compound; space group; method; lattice constant a [Å]; lattice constant c [Å]; density [g/cm³]; mean distance to the nearest neighbour [Å]; shortest distance from Ba to another atom [Å]; measured
BaS2; I4/mmm, No. 139; r2SCAN+D3(BJ); 4.307; 9.044; 3.989; 2.474; 3.221; BaS2 (YbS2 type, C2/c): density 3.84 g/cm³ (single crystal, X-ray density, X-ray diffraction)